Simulation summary

C15 TiCo2 by OFR2 => near-Fermi-level density of states (DOS, window half-width ≈ 0.4 eV) 1.395 states/eV per atom